oxidation in aqueous solution of the Si-Si bond in SiHF-Si on an edge of a ten-silicon-atom cage capped with H, mimicking a (100) face, by CH3C(O)OOH together with HF, 3 further explicit waters, etchant at 1 mol/L, its parts already together, multistep oxidation
functional: LC-ωPBE-D3(BJ)/SMD//B3LYP-D4
remark: this method missed its lab check; in ωB97M-V/SMD it lies below a neighboring minimum, so is no barrier from that side
Gibbs energy of the first transition state relative to the separated reactants (Si-O forms and H transfer, 25 °C): 41.7 kJ/mol

F-decorated V_N near the interface between Al2O3 and GaN(0001), 6.2 Å into the GaN from interface 2, the N face, (000-1), of GaN against Al2O3
functional: HSE06
remark: one site in one model
net spin moment (charge state 0): 0.00 μB
length of the F atom's shortest bond, to Ga (charge state 0): 1.883 Å
intrinsic atomic orbital (IAO) charge of the F atom (charge state 0): -0.46 e

α-cristobalite SiO2(101) with 4.9 single silanols per nm², reaction O-SiMe(NMe2)2* + H2O → O-SiMe(NMe2)(OH)* + HNMe2 (co-reactant's ligand exchange; following O-H* + SiMe(NMe2)3 → O-SiMe(NMe2)2* + HNMe2; the grafted Si is bonded to one O of the surface), 1.63 nm² cell
functional: RPBE//r²SCAN+rVV10
remark: not checked against measurements
adsorption energy before reaction (negative if bound): -0.33 eV
reaction energy (from the separated reactants to the separated products): -0.50 eV
reaction energy (from the separated reactants to the separated products, at the best site found): -0.79 eV

fragmentation SiH3SiH2SiH2(a) → SiH3SiH2(a) + SiH2(a) on (210)-oriented HfSi with silicon termination (axis convention b < c < a)
functional: rev-vdW-DF2
remark: the saddle has no imaginary mode on a rigid slab
Si-Si distance in the transition state (breaking bond): 3.25 Å
net Bader charge on the adsorbate in the transition state: -1.28 e
zero-point correction to the forward barrier: -0.05 eV